Calculated properties

Q: What does r2SCAN+rVV10 give for antipolar orthorhombic (Pbca) ZrO2 with Nd on 6.25% of the cation sites and compensating vacancies on 1.56% of the O sites (clamped to the polar phase's (111) plane at -2% biaxial strain, in its own lowest orientation, one quasi-random Zr30Nd2O63 cell)?
A: The mean Bader charge of Nd is 2.19 e, the mean Bader charge of Zr is 2.68 e and the mean Bader charge of O is -1.35 e.